r²SCAN+rVV10 on rescaled rev-vdW-DF2 geometries gives subsurface interstitial N under the Rh(111) surface (the most weakly bound atom of an adsorbed layer of 5.3 N atoms/nm² (3 per cell), with the others left on the surface, most stable site 2.15 to 4.3 Å deep) (remark: the same calculation in rev-vdW-DF2 missed its lab check on pure metals; the slab may have a lower magnetic state) an energy relative to adsorbed N of 1.93 eV. r²SCAN+rVV10 on rescaled rev-vdW-DF2 geometries predicts that subsurface interstitial N under the Si-terminated C54-TiSi2(111) surface (axes a < b < c, the most weakly bound atom of an adsorbed layer of 4.4 N atoms/nm² (3 per cell), with the others left on the surface, most stable site 2.15 to 4.3 Å deep) (remark: the same calculation in rev-vdW-DF2 missed its lab check on pure metals; the clean surface is partly reconstructed) has an energy relative to adsorbed N of 1.87 eV. BEEF-vdW on rescaled rev-vdW-DF2 geometries gives N absorbed interstitially just under the (111) surface of Ir (N adlayer at 10.3 at./nm² (6 at./cell), most weakly held atom buried at its energetically preferred site 2.15–4.3 Å down, rest of the layer still on the surface) (remark: the same calculation in rev-vdW-DF2 missed its lab check on pure metals; reference state: metastable, as a structure with two adatoms bonded lies lower) an energy relative to adsorbed N of 1.60 eV.